AFQMC on the volume (with the RPA's size correction and r²SCAN's curve) run on SrY2Te4 in P2/m finished: B_0 (AFQMC) = 33.2 GPa, V_AFQMC = 36.16 Å^3/atom
PBEsol+DMFT at 600 K with a fixed double counting, paramagnetic run on MnPtAl in P63/mmc finished: calculated paramagnetic-phase band gap from dynamical mean-field theory = 0.0 eV, largest single-axis instantaneous local moment from dynamical mean-field theory = 3.77 μB, largest long-time local moment (z component, paramagnetic DMFT) = 3.64 μB
r2SCAN run on AlBCu2O4 in I-4 finished: D_calc = 5.05 g/cm^3, E_hull (compound itself excluded from the hull) = 197 meV/atom, cohesive energy = 5.48 eV atom⁻¹
r2SCAN run on Heusler GaNi2Ta finished: energy released on N2 uptake = 4.37 eV per molecule, first-step gravimetric N2 capacity = 2.9 %